Simulation summary

We ran r²SCAN+rVV10 on m-phase ZrO₂ (P21/c) containing gallium at 3.12% and tantalum at 3.12% of all cations (stress-free, Zr₃₀GaTaO₆₄ SQS supercell, one configuration) (remark: not checked against measurements) and found that its calculated band gap (counting any defect levels) is 4.0 eV.

We ran r²SCAN on a Ga atom (bonded to 5 O; 3.66 Å from the defect) at interstitial H (charge -1; as H on metal; nearest metals In at 1.7 Å, Zn at 2.4 Å, Zn at 2.4 Å, Zn at 2.5 Å and In at 2.8 Å) in amorphous In-Ga-Zn oxide (In:Ga:Zn = 3:1:2) (remark: not checked against measurements; a learned potential made the glass; usually not the lowest form at this charge; without the cell's charged background, about 0.2 eV higher per unit of positive charge; with the core hole its sign may differ) and found that its initial-state Ga 1s binding-energy shift (relative to its element's mean in the defect-free film) is 0.03 eV and its initial-state Ga 1s binding-energy shift (relative to the same atom without the defect) is 0.02 eV.

When the reaction Cr(acac)3* + 3 H* (on O) → Cr vacancy holding 3 H + Cr(acac)3(g) at a top Cr atom (originally bonded to 5 O) on clean Cr₂O₃(01-12) (1.32 nm² surface cell) is calculated with rev-vdW-DF2//r²SCAN+rVV10 (remark: not checked against measurements; a state may be metastable; crowded by its periodic images), the desorption energy of the etch product is 2.68 eV.

When gaseous GaCl(NH2)2 (name: diamidochlorogallium) is calculated with CCSD(T)//ωB97X-D3(BJ) (remark: not checked against measurements), the adiabatic ionization energy is 9.38 eV, the adiabatic electron affinity is 0.39 eV and the anion vertical detachment energy is 1.80 eV.

We ran B3LYP-D4/C-PCM on the second transition state in the aqueous oxidation of the Si-Si bond of Si(OH)3-SiH3 (a cluster model of silicon) by H2O2 (1 further explicit water, etchant at 1 mol/L, multistep oxidation; at this point: Si-O forms, Si-Si breaks, O-O breaks and H transfer) and found that its Si-Si distance (bond to the leaving group) is 2.457 Å and its magnitude of the imaginary frequency is 449 cm-1.

When an oxygen divacancy (VO–VO) in cubic Y₂O₃ (charge -1, spin 1/2, about C2 symmetry, nucleus: O with 4 Y at 2.22 to 2.30 Å, 4.54 Å from the atom with the most spin, mean of 2 alike) is calculated with r²SCAN on HSE06 geometries, the quadrupole coupling eQVzz/h of ¹⁷O is -1.06 MHz and the net spin on the atom (in its Voronoi cell) is 0.032 electrons.

We ran optB88-vdW//rev-vdW-DF2 on the reaction Ru(acac)3* + O* → Ru(acac)2* + CH3C(O)2CHC(CH3)O* on Ru(0001) precovered with 5.0 O per nm² (1.59 nm² cell, acac: acetylacetonate) (remark: the same calculation in rev-vdW-DF2 missed its lab check on clean surfaces' barriers; the barrier may be far too high, as the path may not begin at the reactant's lowest pose; the barrier may be too low, as DFT didn't follow the whole path; DFT didn't follow the whole path) and found that its activation barrier from the separately adsorbed reactants is 1.59 eV.

We ran r²SCAN+rVV10//PBE0-D3(BJ) on the gas-phase reaction Si(CH3)3(N(CH3)2) → Si(CH2)(CH3)(N(CH3)2) + CH4 (remark: the same calculation in ωB97M-V missed its lab check on main-group barriers) and found that its activation enthalpy at 298 K (one step) is 327.1 kJ/mol.

When m-phase Hf₀.₅Zr₀.₅O₂ (P21/c) containing gallium at 12.5% and niobium at 12.5% of all cations (stress-free, Hf₁₂Zr₁₂Ga₄Nb₄O₆₄ SQS supercell, one configuration) is calculated with r²SCAN (remark: not checked against measurements), the shortest edge of the pseudocubic cell is 5.086 Å, the middle edge of the pseudocubic cell is 5.107 Å and the longest edge of the pseudocubic cell is 5.330 Å.

We ran r²SCAN on interstitial Mo in wurtzite ZnO (P63mc) (remark: the spin is unsure; a lower state may be missing; this charge state isn't settled) and found that its local moment on the Mo atom (charge +3, in its PAW sphere) is 2.44 μB.

When diffusion of the Al vacancy along the (112)[1-10] symmetric tilt grain boundary in θ-CuAl2 is calculated with RPBE (remark: not checked against measurements), the segregation energy from the same defect in bulk CuAl2 (negative if bound) is -1.16 eV.

We ran LAK on Td-IrTaTe₄ (r2SCAN-relaxed structure, a < b < c) (remark: without dispersion, so weakly bound layers or chains may lie too far apart; its Fermi surface is small, so slight doping could change this greatly) and found that its ballistic conductance per area (across the (111) plane) is 0.0585 ×10¹⁵ S/m².

When a shorted capacitor of polar (Pca21) Hf0.5Zr0.5O2 (001) between W(110) electrodes (8 cation planes thick, ordered alloy, bcc W strained to fit the film, abrupt single-domain model, polarization counted from cubic fluorite, with Ta in place of all the outermost cations and 1/2 O added for each outermost cation at its top interface, at the bottom electrode) is calculated with RPBE on r²SCAN+rVV10 geometries (remark: the same calculation in r2SCAN+rVV10 missed its lab check; includes any change in the interface's bonding), the change in the electron barrier on polarization switching (pointing away from the electrode minus toward it) is -0.40 eV.

We ran ωB97M-V/SMD//B3LYP-D4 on the sixth transition state in the aqueous cleavage of the Si-N bond of Si(NH2)2F-NHSiH3 (a cluster model of silicon nitride) by water (helped by H2SO4) (3 further explicit waters, etchant at 1 mol/L, its parts already together, associative path; at this point: Si-O breaks) and found that its Si-N Wiberg bond order (bond to the leaving group) is 0.58, its intrinsic atomic orbital charge on the central Si is 1.86 e and its intrinsic atomic orbital charge on the leaving N is -0.96 e.

When the reaction Al* + F* + Sn(acac)2(g) → Al(acac)* + SnF(acac)(g) at a top Al atom (originally bonded to 2 O and 2 F) on amorphous Al₂O₃ surface with an F coverage of 7.2 nm⁻² (1.11 nm² surface cell) is calculated with RPBE//r²SCAN+rVV10 (remark: not checked against measurements; one patch of a glass that a learned potential made; the surface is metastable, as it has a lower form), the reaction energy of the ligand's uptake is -0.37 eV.

When 2H-MoSe₂:Br (P63/mmc, 6.25% Se-site substitution, [Br] = 2.0×10²¹ cm⁻³) (bulk layered material, ordered neutral dopants, lattice constants fixed at pristine r2SCAN+rVV10 values, SOC neglected) is calculated with TASK on r²SCAN+rVV10 geometries (remark: not checked against measurements; its carriers are neither clearly free nor bound; the conduction band edge is ill-defined), the shift on doping of the lowest level into which the conduction band edge splits (majority spin) is -0.612 eV, the spectral weight of the lowest level into which the conduction band edge splits (majority spin) is 16 %, the shift on doping of the second-lowest level into which the conduction band edge splits (majority spin) is -0.194 eV, the spectral weight of the second-lowest level into which the conduction band edge splits (majority spin) is 48 %, the shift on doping of the third-lowest level into which the conduction band edge splits (majority spin) is -0.132 eV and the spectral weight of the third-lowest level into which the conduction band edge splits (majority spin) is 9 %.

We ran PBEsol ΔSCF on r²SCAN+rVV10 geometries on a surface O atom (bonded to H and Ga; accepting an H bond from O; level with the surface's top heavy atom; one of 9 alike) of GaN(0001) with OH (θ = 3/4) and H₂O (θ = 1/4) coadsorbed on separate top-layer Ga atoms (remark: its lab check passed, but had no case like this; the slab has an unscreened polarization field; the surface is metastable, as it has a lower form) and found that its core-level O 1s binding energy (from the vacuum level, calibrated to one measured line) is 536.25 eV.

When the reaction O-[C3H9Si]* + MoO2Cl2 → O-MoOCl2(O[C3H9Si])* at a full inhibitor layer of (dimethylamino)trimethylsilane (bound by SiMe3(NMe2) + H* → SiC3H9* + C2H7N; 2.5 per nm²), less one molecule per cell, on α-cristobalite SiO2(101) with 4.9 single silanols per nm² (1.63 nm² cell, gas at 10 Pa) is calculated with transition-state theory on rev-vdW-DF2//r²SCAN+rVV10 (remark: not checked against measurements; the product can fall back, so it assumes a further step that takes 1 s; with estimated vibrations), the log10 of the net rate per site in s⁻¹, ignoring competing reactions (250 °C) is -16.7, the log10 of the net rate per site in s⁻¹, ignoring competing reactions (400 °C) is -13.2 and the log10 of the net rate per site in s⁻¹, ignoring competing reactions (550 °C) is -11.8.

When the etch step (*Si)3Si(NH2) + HCl(g) → (*Si)2SiCl(NH2) + *SiH (HCl breaking the Si-Si back bond) on Si(111), with one H on each top Si atom (1.15 nm² cell) is calculated with transition-state theory on HSE06-D3(BJ)//r²SCAN+rVV10 (remark: r2SCAN+rVV10 missed its lab check on barriers; a lower path may exist), the log10 of the rate of crossing the barrier in s⁻¹ (from the gas at 1 Torr, per free site, 25 °C) is -20.9, the log10 of the rate of crossing the barrier in s⁻¹ (from the gas at 1 Torr, per free site, 250 °C) is -10.9, the log10 of the rate of crossing the barrier in s⁻¹ (from the gas at 1 Torr, per free site, 600 °C) is -5.5, the log10 of the rate constant of crossing the barrier in s⁻¹ (from the adsorbed state, 25 °C) is -16.6, the log10 of the rate constant of crossing the barrier in s⁻¹ (from the adsorbed state, 250 °C) is -4.1 and the log10 of the rate constant of crossing the barrier in s⁻¹ (from the adsorbed state, 600 °C) is 2.6.

We ran HSE06 ΔSCF on a Ga atom (bonded to 4 N at 1.89 to 2.20 Å; 2.0 Å from the defect's centre; 3.2 Å into the GaN from the interface at the N face (000-1) of GaN) at interstitial H (charge +1; 5.2 Å into the GaN from the interface at the N face (000-1) of GaN) in a stack of slab of GaN with SiO₂-covered polar faces (remark: atoms' shifts narrowly missed their lab check; one small model of the interface) and found that its core-level Ga 2p binding-energy shift (relative to the mean line inside the GaN without the defect) is 1.10 eV.

We ran r²SCAN ΔSCF on the nearest metal to an H on metal at an O vacancy holding one H (charge -1; with two electrons trapped on metals) in amorphous InGaZnO4 of low density (5.24 g/cm³) (remark: not checked against measurements; a learned potential made the glass; some sites may ionize in a larger cell; some sites include a lasting rearrangement of the glass; most sites are probably less stable than at charge +1) and found that its scatter (1σ) of the core-level Ga 2p binding-energy shift (over 15 sites where that is Ga) is 0.28 eV.

When an O vacancy in amorphous In-Zn oxide (In:Zn = 1:1) (162-atom sample no. 4, Fermi level at the conduction band minimum, against ½O2) is calculated with r²SCAN (remark: a learned potential made the glass; not checked against measurements), the formation energy at the most stable site (charge +2) is 1.30 eV and the formation energy at the most stable site (charge 0) is 2.30 eV.

When Be₁₇Hf₂ (No. 166) (r2SCAN-relaxed structure) is calculated with r²SCAN + spin-orbit coupling, the mean Fermi velocity is 6.58 ×10⁵ m/s.

We ran r²SCAN+rVV10//rev-vdW-DF2 on dissociation of adsorbed CH into adsorbed C and H atoms on the Co/Si-terminated CoSi(100) surface (remark: not checked against measurements; the surface itself rearranges; the slab's lower magnetic state isn't used) and found that its reaction energy (each species adsorbed separately) is 1.25 eV.

We ran r²SCAN+rVV10 on the removal of one surface atom as Cu(g) on initially clean Cu(100) after adsorption of 15.8 Br atoms per nm² (1.01 nm² surface cell) (remark: not checked against measurements; a rebuilt layer, which a real surface needn't reach; an upper bound) and found that its removal energy (at the easiest site found, with any ligands taken from the surface) is 4.09 eV.

When H2 adsorbed on a full inhibitor layer of acetylacetone (enol) (bound by Hacac + OH* → C5H7O2* + H2O; 2.0 per nm²) on amorphous TiO₂ surface bearing 4.1 OH groups per nm² (1.46 nm² supercell) is calculated with transition-state theory on ωB97M-V//r²SCAN+rVV10 (remark: r2SCAN+rVV10 missed its lab check on layers' densities and losses; one patch of a glass that a learned potential made), the Arrhenius activation energy of molecular desorption (250 °C) is 0.07 eV, the log10 of the rate constant of molecular desorption in s⁻¹ (150 °C) is 12.5, the log10 of the rate constant of molecular desorption in s⁻¹ (250 °C) is 12.7, the log10 of the rate constant of molecular desorption in s⁻¹ (350 °C) is 12.8 and the log10 of the rate constant of molecular desorption in s⁻¹ (450 °C) is 12.8.

We ran r²SCAN+rVV10//rev-vdW-DF2 on skutterudite-type NiP₃ (remark: not checked against measurements) and found that its formation energy (from solid Ni and black phosphorus) is -0.3 eV/atom.

When an isolated system of one neutral magnesium atom and one neutral tellurium atom (lowest-energy state found, with respect to the isolated atoms) is calculated with scalar-relativistic r²SCAN (remark: not checked against measurements), the interaction energy (0.2 Å apart) is 11004.8 eV, the interaction energy (0.25 Å apart) is 6786.6 eV, the interaction energy (0.3 Å apart) is 4515.2 eV, the interaction energy (0.35 Å apart) is 3149.5 eV, the interaction energy (0.45 Å apart) is 1612.0 eV and the interaction energy (0.5 Å apart) is 1192.2 eV.

When the gas-phase bond fission of IrF₂(OH) yielding IrF(OH) + F is calculated with CCSD(T)//ωB97X-D3(BJ) (remark: not checked against measurements), the bond dissociation energy at 0 K is 3.38 eV.

When a surface Mo atom (bonded to O and 10 Mo, and to N of the adsorbate; 1.1 Å below the adsorbate-free surface's top heavy atom) beside reacted SiH3(NMe2) (split into C2H8NSi (on Mo and O) and H (on Mo)) on Mo(110), with half a layer of O in threefold hollows (2×1) (coverage 0.89 per nm²) is calculated with r²SCAN+rVV10 (remark: other products may be lower), the bond length Mo-O is 2.37 Å, the shortest bond length Mo-Mo is 2.53 Å, the longest bond length Mo-Mo is 3.29 Å and the bond length Mo-N (to the adsorbate) is 2.63 Å.

When the reaction CHCHCH* → CHCHC* + H* on Si-terminated tetragonal WSi2(112) is calculated with rev-vdW-DF2, the C-H distance in the transition state (breaking bond) is 1.62 Å, the magnitude of the transition state's imaginary frequency (rigid slab) is 925 cm-1, the net Bader charge on the adsorbate in the transition state is -2.13 e and the zero-point correction to the forward barrier is -0.13 eV.

We ran RPBE//rev-vdW-DF2 on the surface reaction CCHCHC_ads → CHCHC_ads + C_ads over Ir(211) (remark: not checked against measurements) and found that its reaction energy (each species adsorbed separately) is -0.30 eV.